Simulation summary

crystal, symmetry, theory, result
tetragonal Ti-In-Ga compound Ti₅InGa₂, No. 140, r²SCAN, average volume of titanium atoms by Bader partitioning 13.5 Å³; average volume of indium atoms by Bader partitioning 28.0 Å³; average volume of gallium atoms by Bader partitioning 22.1 Å³
tetragonal lanthanum palladium silver silicide LaPdAgSi₂, No. 119, r²SCAN, average volume of lanthanum atoms by Bader partitioning 21.1 Å³; average volume of palladium atoms by Bader partitioning 19.8 Å³; average volume of silver atoms by Bader partitioning 18.6 Å³; average volume of silicon atoms by Bader partitioning 17.6 Å³
tetragonal Ti₂Gd₂O₅Te₂, No. 139, r²SCAN+rVV10, average volume of gadolinium atoms by Bader partitioning 15.4 Å³; average volume of titanium atoms by Bader partitioning 7.7 Å³; average volume of oxygen atoms by Bader partitioning 14.8 Å³; average volume of tellurium atoms by Bader partitioning 37.7 Å³
monoclinic Sr₆As₂PSe, No. 14, r²SCAN+rVV10, average volume of strontium atoms by Bader partitioning 23.3 Å³; average volume of arsenic atoms by Bader partitioning 54.7 Å³; average volume of phosphorus atoms by Bader partitioning 44.6 Å³; average volume of selenium atoms by Bader partitioning 43.6 Å³
orthorhombic Nd₃S₂Br₅, No. 62, r²SCAN+rVV10, average volume of neodymium atoms by Bader partitioning 19.0 Å³; average volume of sulfur atoms by Bader partitioning 27.4 Å³; average volume of bromine atoms by Bader partitioning 33.0 Å³
tetragonal Nb-Au compound NbAu, No. 123, r²SCAN, average volume of niobium atoms by Bader partitioning 14.6 Å³; average volume of gold atoms by Bader partitioning 20.1 Å³
monoclinic Ba-Zn-Ga compound Ba₄Zn₂Ga₃, No. 12, r²SCAN, average volume of barium atoms by Bader partitioning 36.4 Å³; average volume of zinc atoms by Bader partitioning 24.1 Å³; average volume of gallium atoms by Bader partitioning 29.5 Å³
monoclinic yttrium silver tungsten oxide YAgW₂O₈, No. 12, r²SCAN, average volume of silver atoms by Bader partitioning 18.8 Å³; average volume of yttrium atoms by Bader partitioning 12.0 Å³; average volume of tungsten atoms by Bader partitioning 9.0 Å³; average volume of oxygen atoms by Bader partitioning 12.9 Å³